At the HSE06 level, Cs2MgPbSe3S (Cm) shows a ΔH_f of -1.0 eV per atom.
At the GAM level, ordered K1.5Li1.5P (R-3m) (remark: doubtful: it includes the strain energy of another functional's geometry) shows a ΔH_f of -0.2 eV per atom.
According to PET-OMat-S (machine-learned potential), ZrNi2P2 (I4/mmm) has a ΔH_f of -0.9 eV per atom.
According to LDA, YGaAl2 (P4/mmm) has a ΔH_f of -0.5 eV per atom.
At the PBEsol+D3 level, CaAlGaTe4 (Ama2) (remark: doubtful: it includes the strain energy of another functional's geometry) shows a ΔH_f of -0.7 eV per atom.
According to r²SCAN, NbNiGe (I4/mmm) has a ΔH_f of -0.5 eV per atom.
According to optPBE-vdW, ZnHg4Se5 (I-4m2) has a ΔH_f of -0.2 eV per atom.
According to SCAN+rVV10, In4GaAlP2As4 (P1) has a ΔH_f of -0.3 eV per atom.